Simulation summary

GGA-PBEsol run on cubic copper in Fm-3m, random substitution of copper by titanium, N_defects/N_sites = 5.8/100 finished: shortest Ti–Ti distance = 2.62 angstrom, minimum interatomic distance r_min for Ti-Cu pairs = 2.51 angstrom, shortest Cu–Cu distance = 2.46 angstrom